When a Sc₅Sb₄Te(100) slab [I4/m, tetragonal] (outermost layer ScSb, subsurface ScSb and ScTe) is calculated with r²SCAN+rVV10, the tensile surface stress averaged over directions is 1.0 N/m.
We ran r²SCAN+rVV10 on a C₁₂H₆Li₂O₄(001) slab [P2₁/c, monoclinic] (outermost layer H, subsurface O) and found that its tensile surface stress averaged over directions is 0.0 N/m.
We ran DFT-r2SCAN on a BaPtAuAl₅(100) slab [Imm2, orthorhombic] (outermost layer BaPtAuAl₅, subsurface BaPtAuAl₅) and found that its tensile surface stress averaged over directions is 1.8 N/m.
We ran DFT-r2SCAN on the (110) surface of NbBe12 [I4/mmm] (ending in half a plane of Be over 2 Be and 2 Be) and found that its tensile surface stress averaged over directions is 2.3 N/m.
When a L12 Pt₃Al(100) slab (outermost layer half a layer of Pt, subsurface PtAl) is calculated with DFT-r2SCAN, the tensile surface stress averaged over directions is 1.6 N/m.
When a ScTi₂N(100) slab [Cmmm, orthorhombic] (outermost layer ScTi₂N, subsurface ScTi₂N) is calculated with DFT-r2SCAN, the tensile surface stress averaged over directions is 1.1 N/m.
We ran DFT-r2SCAN on the (001) facet of MgNi₂O₃(O₂) [Cmcm, orthorhombic] (outermost layer O, subsurface Ni) and found that its tensile surface stress averaged over directions is 1.6 N/m.
When a HfPdGe(11-3) slab [P2₁/m, monoclinic] (outermost layer PdGe₃, subsurface 2 Hf) is calculated with DFT-r2SCAN, the tensile surface stress averaged over directions is 1.9 N/m.
When a DyMg(111) slab [Pm-3m, cubic] (outermost layer half a layer of Mg, subsurface Dy) is calculated with DFT-r2SCAN, the tensile surface stress averaged over directions is 0.7 N/m.
We ran DFT-r2SCAN on an Y₂Ti₃Si₄(100) slab [P2₁/c, monoclinic] (outermost layer Si, subsurface Y) and found that its tensile surface stress averaged over directions is 1.4 N/m.
When a CuBSe₂(110) slab [C2/m, monoclinic] (outermost layer half a layer of Cu, subsurface Se) is calculated with DFT-r2SCAN, the tensile surface stress averaged over directions is 0.3 N/m.
When an Y₄Co₂InGe₄(201) slab [C2/m, monoclinic] (outermost layer Y, subsurface Ge) is calculated with DFT-r2SCAN, the tensile surface stress averaged over directions is 1.0 N/m.
When a TbNiGa(100) slab [Pnma, orthorhombic] (outermost layer Tb, subsurface Ga) is calculated with DFT-r2SCAN, the tensile surface stress averaged over directions is 1.2 N/m.
We ran DFT-r2SCAN on a Sc₂NiSi₂(20-1) slab [C2/m, monoclinic] (outermost layer Sc, subsurface ScSi) and found that its tensile surface stress averaged over directions is 0.6 N/m.
We ran DFT-r2SCAN on the (10-11) surface of Fe3GaGe2 [P6/mmm] (ending in half a plane of Fe over Ge) and found that its tensile surface stress averaged over directions is 1.1 N/m.
We ran DFT-r2SCAN on a filled skutterudite Co₄SnSb₁₂(110) slab (outermost layer half a layer of Co₂Sb₂, subsurface 2 Sb) and found that its tensile surface stress averaged over directions is 0.6 N/m.
When a Ta₂Si(100) slab [Pnma, orthorhombic] (outermost layer half a layer of Si, subsurface Ta) is calculated with DFT-r2SCAN, the tensile surface stress averaged over directions is 4.7 N/m.
When the (100) surface of Ag3RhF6 [C2/m] (ending in F over Ag) is calculated with DFT-r2SCAN, the tensile surface stress averaged over directions is 0.7 N/m.
We ran DFT-r2SCAN on a Ca₂Ir₂Ge(11-1) slab [C2/c, monoclinic] (outermost layer Ca, subsurface Ge) and found that its tensile surface stress averaged over directions is 1.0 N/m.
When the (001) surface of LaAgSb2 [P4/nmm] (ending in half a plane of Sb over La) is calculated with r²SCAN+rVV10, the tensile surface stress averaged over directions is 0.0 N/m.
We ran DFT-r2SCAN on a Fe₅Co(110) slab [Cmmm, orthorhombic] (outermost layer half a layer of Fe, subsurface Fe, Fe and Co) and found that its tensile surface stress averaged over directions is 2.4 N/m.
We ran DFT-r2SCAN on a Na₂Cu₂ZrS₄(20-1) slab [C2/m, monoclinic] (outermost layer Cu, subsurface Na) and found that its tensile surface stress averaged over directions is 0.0 N/m.
When a TiPd₂(001) slab [I4/mmm, tetragonal] (outermost layer Pd, subsurface Ti) is calculated with DFT-r2SCAN, the tensile surface stress averaged over directions is 2.3 N/m.
When a Zr₂N₂Se(10-10) slab [P6₃/mmc, hexagonal] (outermost layer half a layer of Se, subsurface ZrN) is calculated with DFT-r2SCAN, the tensile surface stress averaged over directions is 1.6 N/m.
When a ZrNi₂Al₅(101) slab [I4/mmm, tetragonal] (outermost layer half a layer of Al, subsurface Al and Ni) is calculated with DFT-r2SCAN, the tensile surface stress averaged over directions is 1.7 N/m.
When a chalcopyrite ZnGeSb₂(110) slab (outermost layer ZnGeSb₂, subsurface ZnGeSb₂) is calculated with r²SCAN+rVV10, the tensile surface stress averaged over directions is 0.6 N/m.
We ran DFT-r2SCAN on the (10-10) surface of NpGa2 [P6/mmm] (ending in Ga over Np) and found that its tensile surface stress averaged over directions is 2.6 N/m.
We ran DFT-r2SCAN on an YAlGe(001) slab [Cmcm, orthorhombic] (outermost layer half a layer of Al, subsurface YGe) and found that its tensile surface stress averaged over directions is 1.2 N/m.
When a CuHg₂BS₄(100) slab [I-4, tetragonal] (outermost layer S, subsurface S) is calculated with DFT-r2SCAN, the tensile surface stress averaged over directions is 0.3 N/m.
When a Pd₂Se(310) slab [C2/c, monoclinic] (outermost layer PdSe, subsurface Pd) is calculated with DFT-r2SCAN, the tensile surface stress averaged over directions is -0.3 N/m.
We ran DFT-r2SCAN on a PtAs₂(111) slab [Pa-3, cubic] (outermost layer 3 As, subsurface As) and found that its tensile surface stress averaged over directions is 1.3 N/m.
When the (0001) surface of delta-WN [P-6m2] (ending in half a plane of N over W) is calculated with DFT-r2SCAN, the tensile surface stress averaged over directions is 1.7 N/m.